DFT results

Cu [Fm3̄m, #225], Mn_Cu–Cl_Cu defect pair, 108-site supercell, pair separation 4.44 Å, lattice-site separation 4.37 Å, 2 common host neighbors by r2SCAN -> nearest Cl–Cu separation 2.58 angstrom, Cl off-site displacement 0.05 angstrom